DFT results

| Crystal | Space group | System | Method | Remark | Result |
|---|---|---|---|---|---|
| BiInTe | Pnma | (001) surface | band alignment in G0W0 (on r²SCAN's bands) | - | G0W0 ionization potential 5.46 eV; EA (G0W0) 4.89 eV; G₀W₀ hole barrier Φh from Si at the lowest-energy surface -0.47 eV; lowest carrier injection barrier from silicon in single-shot GW -0.47 eV; ΔEc relative to Si (G₀W₀, lowest-energy surface) -0.27 eV |
| BaLu2O4 | Pnma | (001) surface | band alignment in G0W0 (on r²SCAN's bands) | about 1.8 eV less on a face of like energy | G0W0 ionization potential 6.30 eV; G0W0 electron affinity of the most stable surface 0.92 eV |
| chalcopyrite SnBeAs2(1 1 0) slab | - | - | band alignment in G0W0 (on r²SCAN's bands) | - | G0W0 ionization potential 5.75 eV; EA (G0W0) 4.33 eV; Ev(InP) − Ev (G0W0, lowest-energy facet) -0.24 eV; G0W0 barrier min(Φe, Φh) for injection from InP -0.24 eV; E_CBM − E_CBM(InP) for the most stable facet in G₀W₀ 0.21 eV |
| Ga3AlN4 | Pm | (001) surface | band alignment in G0W0 (on r²SCAN's bands) | - | G0W0 ionization potential 7.19 eV; EA (G0W0) 3.07 eV; CBM energy above the H⁺/H₂ redox level at pH 7 (G₀W₀) 0.95 eV; hole driving force for water oxidation (G0W0, pH 7) 1.93 eV; lesser of the water reduction and oxidation margins at pH 7 from G_0W_0 band edges of the most stable face 0.95 eV |